Formula & Space group & System & Method & Result \\
\hline
C15 LuRh2 & Fd-3m & (111) surface, ending in Lu over Rh and, on the other side, ending in 3 Rh over Lu & r2SCAN & surface energy averaged over both terminations 2.18 J/m²; mean surface stress (fxx + fyy)/2 (tension positive) 1.8 N/m \\
hexagonal ordered W0.75Mo0.25Se2 & No. 187 & (0001) surface, Se termination above W, Se, Se, W, Se, Se and Mo and, on the other side, Se termination above W, Se, Se and Mo & r²SCAN+rVV10 & surface energy averaged over both terminations 0.20 J/m²; work of cleavage 24.7 meV/Å^2; mean surface stress (fxx + fyy)/2 (tension positive) 0.0 N/m \\
YSc2Te4 & C2/m & (001) surface, ending in half a plane of Sc over Te & r²SCAN+rVV10 & surface energy averaged over both terminations 0.96 J/m²; mean surface stress (fxx + fyy)/2 (tension positive) -0.3 N/m \\
cubic Ti7SiN8 & No. 225 & (311) surface, 2 N (out of 3 N) termination above 4 Ti and, on the other side, N termination above N (out of 3 N) and Ti3Si & r2SCAN & surface energy averaged over both terminations 2.06 J/m²; mean surface stress (fxx + fyy)/2 (tension positive) -0.2 N/m \\
LaZn5 & P6/mmm & (10-11) surface, ending in LaZn2 over Zn and, on the other side, ending in Zn over Zn and Zn & r2SCAN & surface energy averaged over both terminations 1.21 J/m²; mean surface stress (fxx + fyy)/2 (tension positive) 1.4 N/m \\
Zr3Au2Al & Fd-3m & (111) surface, ending in half a plane of Al over Au & r2SCAN & surface energy averaged over both terminations 1.80 J/m²; mean surface stress (fxx + fyy)/2 (tension positive) 1.4 N/m \\
monoclinic BaMgIn11 & No. 12 & (010) surface, 2 In termination above 2 In and 2 In and, on the other side, BaMgIn termination above 2 In & r2SCAN & surface energy averaged over both terminations 0.48 J/m²; mean surface stress (fxx + fyy)/2 (tension positive) 1.0 N/m \\
trigonal ordered ScPt2Ga0.5Al0.5 & No. 164 & (10-11) surface, Al termination above Sc and, on the other side, Sc termination above Pt & r2SCAN & surface energy averaged over both terminations 1.66 J/m²; mean surface stress (fxx + fyy)/2 (tension positive) 0.4 N/m \\
monoclinic Y2Hf2N3 & No. 12 & (100) surface, a half layer of Y termination above Hf and, on the other side, a half layer of Y termination above N & r2SCAN & surface energy averaged over both terminations 2.20 J/m²; mean surface stress (fxx + fyy)/2 (tension positive) 0.3 N/m \\
Heusler Ni2MnGe & - & (111) surface, Mn termination above Ni and, on the other side, Ni termination above Ge & r2SCAN & surface energy averaged over both terminations 1.65 J/m²; mean surface stress (fxx + fyy)/2 (tension positive) 2.9 N/m \\
cubic Pd3Bi2S2 & No. 199 & (100) surface, PdS2 termination above 2 Pd and, on the other side, Pd2Bi4 termination above PdS2 & r2SCAN & surface energy averaged over both terminations 0.64 J/m²; mean surface stress (fxx + fyy)/2 (tension positive) 0.7 N/m \\
monoclinic Sr2NdSbO6 & No. 14 & (001) surface, 2 O termination above NdSb and, on the other side, O termination above 2 Sr & r2SCAN & surface energy averaged over both terminations 1.13 J/m²; ESS − EV (filled surface states) 0.46 eV; lowest empty surface level below the bottom of the conduction band 1.03 eV; mean surface stress (fxx + fyy)/2 (tension positive) 0.9 N/m \\